Calculated properties

crystal & space group & functional & formation energy from the elements [eV atom⁻¹] \\
\hline
CoLiMn$_2$O$_8$Zn$_2$ & P2$_1$2$_1$2$_1$, no. 19 & r2SCAN+U & -1.81 \\
Hf$_3$O$_5$ & P2$_1$, no. 4 & r²SCAN & -3.52 \\
yttrium metaborate & P-1, no. 2 & r2SCAN+rVV10 & -3.01 \\
AgO$_3$Zr & I4/mmm, no. 139 & r²SCAN & -2.01 \\
Ba$_2$OSe & P4/nmm, no. 129 & r2SCAN+rVV10 & -2.58 \\
O$_7$SnTiW & P2$_1$, no. 4 & r2SCAN+rVV10 & -2.52 \\
CrMn$_3$NaSe$_5$ & Ama2, no. 40 & r²SCAN & -0.95 \\
Pd2CoSb & I4/mmm & r²SCAN & -0.11 \\
RuIrTeO6 & P21 & r2SCAN+rVV10 & -1.06 \\
CCrMnTi & P4/mmm, no. 123 & PBEsol & -0.39 \\
Al$_2$Ni$_2$O$_5$ & Pmma, no. 51 & r2SCAN+U & -2.42 \\
CoInO$_5$Te & P2$_1$/c, no. 14 & r2SCAN+U+rVV10 & -1.36 \\
Al$_3$CuTi$_2$ & P6$_3$/mmc, no. 194 & r²SCAN & -0.44 \\
BeO$_6$ & I-42d, no. 122 & r²SCAN & -0.39 \\
AuBaPdYZr & C2/m, no. 12 & r²SCAN & -0.40 \\
Ga$_2$Mg$_2$N$_5$P & P2$_1$, no. 4 & r2SCAN+rVV10 & -0.97 \\
GeTi$_7$ & P-6m2, no. 187 & r²SCAN & -0.22 \\
B$_2$Ni$_3$ & P4/mbm, no. 127 & r²SCAN & -0.20 \\
Sb$_2$SiTi$_5$ & Pnma, no. 62 & r²SCAN & -0.64 \\
Si$_3$Ta$_4$ & Cmcm, no. 63 & r²SCAN & -0.41 \\
CuLiMn$_3$Se$_4$ & P3m1, no. 156 & r²SCAN & -0.87 \\
Li6Tc3N6HF2 & P63/mcm & HSE06 & -1.03 \\
MnPdPt & I4/mmm, no. 139 & r²SCAN & -0.52 \\
GaInPb$_2$Te$_5$ & Pna2$_1$, no. 33 & r2SCAN+rVV10 & -0.41 \\
Be$_{13}$Mg$_3$N$_{11}$ & P6$_3$/mmc, no. 194 & PBEsol & -1.07 \\
Cs$_3$N$_2$Pr & P-42$_1$m, no. 113 & r²SCAN & -0.37 \\
AsCu$_3$P & Cmcm, no. 63 & r2SCAN+rVV10 & 0.00 \\
AlTa3N6 & Ia-3 & r²SCAN & -1.26 \\
K$_2$NbSe$_3$ & P6$_3$/mcm, no. 193 & r2SCAN+rVV10 & -1.16 \\
SnZn$_2$Zr$_2$ & P-62m, no. 189 & r²SCAN & -0.44 \\
Dy3CuSiS7 & P63 & r2SCANh & -1.82 \\
CO$_6$PtSn & P2$_1$, no. 4 & r2SCAN+rVV10 & -1.28 \\